Calculated properties

## interstitial oxygen in amorphous InGaZnO4, where the defect of charge 0 is a peroxide species, first O coordinated to Ga at 1.88 Å and Zn at 2.07 Å, second to Zn at 2.00 and 2.22 Å
HSE06 hybrid DFT results
remark: a learned potential made the glass; not checked against measurements, and a related check on crystals missed; a single hole may be bound too weakly; one site in one model; includes a lasting rearrangement of the glass
effective correlation energy U: -0.89 eV

## Si, Sc_i center, charge 0, spin 3/2, about Td symmetry, nucleus: Si with 4 Si at 2.32 to 2.45 Å and 1 Sc at 2.51 Å, 2.51 Å from the atom with the most spin, mean of 4 alike
DD-PBE0 on HSE06 geometries results
remark: the ground state is unsure; sensitive to the k-mesh
local spin population from Voronoi analysis: 0.059 electrons